We ran r²SCAN+rVV10 on SiGe(110) on a KZnF3(110) substrate and found that its work of separation is 1.40 J/m², its shortest distance across is 1.65 Å and its interface dipole is 0.457 eV. When Heusler Fe2GaTi is calculated with r2SCAN, the largest atomic moment is 2.56 μB, the magnetisation is 0.811 T and the size of the spin polarisation at Fermi level is 67 %. We ran r²SCAN+rVV10 on NiSi2(111)/1L SnS and found that its unrelaxed work of separation is 0.922 J/m², its spacing is 2.53 Å, its work function of the contact is 4.76 eV and its change of vacuum level on adding the sheet is -0.697 eV. We ran r²SCAN+rVV10 with HSE06 band edges on the Sb2Te2Se(0001)/ZrGeTe4(010) heterojunction and found that its valence offset (film less substrate) is -0.0103 eV and its conduction offset (film less substrate) is -0.442 eV.